Calculated properties

formula; symmetry; functional; F2 release energy [eV per molecule]; mass loss as F2 in the first decomposition step [%]
CuF4K; I4/mcm; r²SCAN; 1.65; 3.2
CaAuF7; P-1; r²SCAN; 1.29; 10.3